{"formula": "N on O's site near the interface of amorphous SiO2 on amorphous InGaZnO4", "case": "3.0 Å into the amorphous InGaZnO4 from interface 1", "xc": "HSE06", "remark": "one site in one model; one charge is only metastable; the glass itself may hold the carrier; includes a wider rearrangement of the stack; an unsure charge correction; its depth differs with its charge; this method missed its lab check", "(+4/+3) charge transition level above the a-InGaZnO4 VBM [eV]": 2.63}
{"formula": "Zn_Hf point defect close to the interface of amorphous HfO2 on amorphous InGaZnO4", "case": "1.3 Å into the amorphous HfO2 from interface 2, at a site bonded to 6 O", "xc": "TASK", "remark": "one site in one model; a metastable level in HSE06; includes a wider rearrangement of the stack; involves a charge at which the stack's own anions bond to each other; the same calculation in HSE06 missed its lab check", "(0/-1) charge transition level above the a-InGaZnO4 VBM [eV]": 1.37}
{"formula": "V_O–N complex near the a-Al2O3/a-InGaZnO4 interface", "case": "2.0 Å into the amorphous Al2O3 from interface 2", "xc": "r2SCAN", "remark": "one site in one model; the glass itself may hold the carrier; the same calculation in HSE06 missed its lab check", "(+1/0) charge transition level above the a-InGaZnO4 VBM [eV]": 0.92}